A C–C defect pair (C_{O}–C_{O}) in α-Al2O3 (No. 167) (q = -2) was studied in r2SCAN (remark: such values missed their lab check, which had only other elements), where its initial-state Al 2p core-level binding energy shift relative to the pristine crystal for an atom 1.6 Å from the defect center equals -2.51 eV, its initial-state Al 2p core-level binding energy shift relative to the pristine crystal for an atom 2.2 Å from the defect center equals -1.81 eV, its Al 2p binding energy shift from the defect-free crystal in the initial-state approximation, for one atom 2.3 Å from the defect centre (lower value of 2 site types at this distance) equals -1.78 eV, its Al 2p BE shift vs. defect-free bulk in the initial-state approximation (single atom 2.3 Å from the defect centre, higher-valued of 2 environments at this distance) equals -1.69 eV, its initial-state Al 2p core-level binding energy shift relative to the pristine crystal for an atom 2.4 Å from the defect center equals -1.50 eV and its initial-state Al 2p core-level binding energy shift relative to the pristine crystal for an atom 2.6 Å from the defect center equals -1.45 eV.
Within r2SCAN, an O–O defect pair (O_{N}–O_{N}) in wurtzite AlN (No. 186) (q = 0) (remark: such values missed their lab check, which had only other elements) is found to have an initial-state Al 2p core-level binding energy shift relative to the pristine crystal for an atom 1.9 Å from the defect center of -0.08 eV, an initial-state Al 2p core-level binding energy shift relative to the pristine crystal for an atom 2.0 Å from the defect center of 0.43 eV, an initial-state Al 2p core-level binding energy shift relative to the pristine crystal for an atom 2.1 Å from the defect center of 0.43 eV, an initial-state Al 2p core-level binding energy shift relative to the pristine crystal for an atom 2.6 Å from the defect center of 0.35 eV, an initial-state Al 2p core-level binding energy shift relative to the pristine crystal for an atom 2.7 Å from the defect center of 0.25 eV and an Al 2p binding energy shift from the defect-free crystal in the initial-state approximation, for one atom 3.0 Å from the defect centre (lower value of 2 site types at this distance) of 0.03 eV.